Simulation summary

crystal	symmetry	case	theory	remark	result
Al2O3 on cation-terminated In0.5Ga0.5As(001)	-	O atom (bonded to 3 Al at 1.75 to 1.86 Å; 1.6 Å from the defect's centre; 2.2 Å into the amorphous Al2O3 from the interface) at an O vacancy (charge 0; 1.7 Å into the amorphous Al2O3 from the interface) in a stack	PBEsol ΔSCF on HSE06 geometries	atoms' shifts narrowly missed their lab check; one small model of the interface; the alloy is an ordered stand-in; includes a wider rearrangement of the stack; its carriers may lie in a trap of the stack's own	core-level O 1s binding-energy shift (relative to the mean line inside the amorphous Al2O3 without the defect) 0.97 eV; initial-state part of the O 1s shift (relative to the mean line inside the amorphous Al2O3 without the defect) 1.22 eV; final-state (screening) part of the O 1s shift (relative to the mean line inside the amorphous Al2O3 without the defect) -0.25 eV
ferroelectric orthorhombic HfO₂	-	substitutional Ti impurity at the Hf site adjacent to a substitutional F impurity at the O site, charge -1, spin 1, on the O site with 3 Hf at a mean 2.10 Å, about C1 symmetry, nucleus: O with 3 Hf at 2.09 to 2.18 Å and 1 Ti at 2.23 Å, 2.23 Å from the atom with the most spin	DD-PBE0 on HSE06 geometries	the electron may be partly the host's own	isotropic ¹⁷O hyperfine coupling a 1.05 MHz; axial ¹⁷O hyperfine coupling b (A∥ = a + 2b) 0.88 MHz; quadrupole coupling eQVzz/h of ¹⁷O -1.22 MHz; net spin on the atom (in its Voronoi cell) 0.037 electrons
Pb at the coincidence interface of Mo(001) with TiN(001)	-	one solute atom per 0.79 nm², matched at 8:9 surface cells, rotated by 45°, TiN strained by -0.7% and -0.7%	DFT-PBEsol	the same calculation in r2SCAN missed its lab check; an idealized interface, with no sites tried inside the TiN	Rice-Wang change in the work of separation per solute atom (negative if embrittling) (solute on the Mo fracture surface) -2.38 eV
V_N–O complex near the Si₃N₄/polar Al₀.₂₅Ga₀.₇₅N interface	-	1.2 Å into the amorphous Si3N4 from interface 1, the metal face, (0001), of Al0.25Ga0.75N against Si3N4	DFT-r2SCAN	one site in one model; shallow levels aren't counted	stable charge across the gap of Al0.25Ga0.75N 1 e
gas-phase dissociation BMe2(NiPr2)⁺ → BMe(NiPr2)⁺ + CH3	-	-	ωB97M-V//ωB97X-D3(BJ)	not checked against measurements	dissociation energy at 0 K 1.49 eV
amorphous Ga₂O₃ (a-Ga₂O₃)	-	Ga atom (bonded to 4 O; 3.62 Å from the defect) at an O vacancy holding one H (charge +1; as H on metal; the missing O was bonded to 3 Ga; nearest metals Ga at 1.9 Å, Ga at 2.0 Å, Ga at 2.4 Å, Ga at 2.8 Å and Ga at 3.6 Å)	DFT-r2SCAN	such values missed their lab check; a learned potential made the glass	quadrupole coupling C_Q of ⁷¹Ga 31.4 MHz; field-gradient asymmetry η 0.79
cubic Mo₃Si	Pm3̄n	substitutional Bi impurity at the Si site	RPBE on r2SCAN geometries	not checked against measurements	solution energy (against bulk Bi and bulk Si) 3.77 eV
RuCl₂(CO)₃* + H* -> RuCl(CO)₃* + HCl* on Ru (0001)	-	-	harmonic transition-state theory on r2SCAN+rVV10//rev-vdW-DF2	the same calculation in rev-vdW-DF2 missed its lab check on barriers; a ligand is bound by another atom than usual; the path's real top is probably higher; only an estimate, as no saddle converged	log10 of the backward rate constant in s⁻¹ (300 °C, per site at unit coverages) 6.3